Calculated properties

According to DFT-HSE06, silicon-site molybdenum in β-silicon carbide (3C polytype, charge 0, spin 1, about Td symmetry, nucleus: Si with 4 C at 1.88 to 1.89 Å, 6.17 Å from the atom with the most spin, mean of 12 alike) (remark: the isotropic part lacks core polarization) has a principal ²⁹Si hyperfine value (smallest in size) of -0.85 MHz, a principal ²⁹Si hyperfine value (middle in size) of -0.86 MHz and a principal ²⁹Si hyperfine value (largest in size) of -1.05 MHz.